Computed values

DFT-PBEsol run on zincblende indium arsenide, erbium replacing indium, neutral (remark: the host's gap nearly or wholly closes in this functional) finished: Er self-force constant (same in all directions) = 9.1 eV/Å²
DFT-PBEsol run on beta-Si3N4 [P63/m], Er on Si's site, charge -1 (remark: its small supercell probably lowers the symmetry) finished: on-site IFC of Er (softest axis) = 21.0 eV/Å², on-site force constant of Er along the intermediate principal axis = 26.5 eV/Å², on-site IFC of Er (stiffest axis) = 32.6 eV/Å²
DFT-r2SCAN run on B1 MgO, erbium atom occupying a magnesium lattice site (Er(Mg)), q = +1 finished: Er self-force constant (same in all directions) = 23.6 eV/Å²